1. Li$_3$VTe$_4$ (P-43m): PET-OMAD-S+D3(BJ) (machine-learned potential) lowest Γ-point phonon frequency excluding acoustic modes (imaginary reported as negative) -31.28 cm-1
2. ordered In$_{0.25}$Al$_{0.75}$P$_{0.5}$As$_{0.5}$ (P-4m2), uniaxially strained by +1% along [110]: DFT-r2SCAN lowest Γ-point phonon frequency excluding acoustic modes (imaginary reported as negative) 64.44 cm-1, average κ$_L$ at 300 K 21.60 W/(m·K), in-plane (⊥ c) lattice thermal conductivity at 300 K 25.94 W/(m·K), c-axis κ$_{lat}$ at 300 K 12.93 W/(m·K), isotopically pure lattice thermal conductivity κ$_{pure}$ at 300 K, averaged over x, y and z 21.63 W/(m·K)